DFT results

Task: estimate the r2SCAN result for ordered Hf0.5Ti0.5Rh (No. 63).
Answer: size of the Ti NMR quadrupolar coupling CQ 4.91 MHz, Ti NQR frequency ν_NQR (highest line) 1.05 MHz, principal component of the electric field gradient at the rhodium site 2.43 ×10²¹ V/m² and (Vxx − Vyy)/Vzz at the Rh site 0.71

Q: What does r²SCAN+rVV10 give for Na6MnSe4 (No. 186)?
A: The in-plane (ab) electron effective mass is 0.29 m_0 and the electron effective mass along [001] is 0.29 m_0.